Simulation summary

Task: estimate the PBEsol on HSE06 geometries result for a pair made of a germanium-for-aluminum substitution and a beryllium-for-aluminum substitution in wurtzite aluminum nitride (charge +1, spin 1/2, about C1 symmetry, nucleus: Al with 4 N at 1.86 to 1.90 Å, 1.88 Å from the atom with the most spin).
Answer: quadrupole coupling eQVzz/h of ²⁷Al -3.85 MHz and net spin on the atom (in its Voronoi cell) 0.001 electrons